DFT results

Si, Ti_{Si}, charge state 0, 1×10²⁰ defects per cm³ by r²SCAN + T-matrix and Boltzmann transport (remark: this method missed its lab check) -> lattice thermal conductivity reduction at 300 K 54 %, increase in inverse thermal conductivity at 300 K 7.1 m K/kW
monoclinic GaInO4Zn (space group #10), N_{O}, cations ordered, O site, first shell of 2 Ga + 2 Zn with mean distance 2.03 Å, m_tot = 2 μB at q = +1 and 1 μB at q = 0, metastable (not lowest-energy) state at q = +1 by HSE06 (remark: one charge is never the lowest (negative U)) -> donor level (+/0) above E_v 0.31 eV, donor level (+/0) below E_c 2.71 eV